Calculated properties

Compound	Functional	Remark	Result
homogeneous gas reaction In(CH3)3 + O → In(CH2)(CH3)2 + OH (abstraction by O)	r²SCAN-D4//ωB97X-D3(BJ)	the same calculation in ωB97M-V missed its lab check on activation energies; the saddle lies below the separated products	enthalpy of activation at 298 K (triplet pathway, from separated reactants) -102.5 kJ/mol
the gas-phase oxygen transfer Pt(CH2CHCH2)2 + N2O → PtO(CH2CHCH2)2 + N2	PW6B95-D3(BJ)//ωB97X-D3(BJ)	the same calculation in ωB97M-V missed its lab check on activation energies; a far lower saddle may exist	activation enthalpy ΔH‡ at 298 K for the singlet pathway from isolated reactants 199.1 kJ/mol
addition reaction MoO2Br2 + H2S → MoO(OH)(SH)Br2 in the gas phase	PBE0-D3(BJ)//ωB97X-D3(BJ)	not checked against measurements	activation enthalpy ΔH‡ at 298 K for the singlet pathway from isolated reactants 70.0 kJ/mol
ligand redistribution NiCl2(g) + GeH4(g) → NiHCl(g) + GeH3Cl(g)	PBE0-D3(BJ)//ωB97X-D3(BJ)	not checked against measurements; the saddle lies below the separated products	enthalpy of activation at 298 K (triplet pathway, from separated reactants) 56.3 kJ/mol